Calculated properties

1. GeSiSn2 (P3m1, no. 156), at 3 GPa: PBE volume 27.3 Å³/atom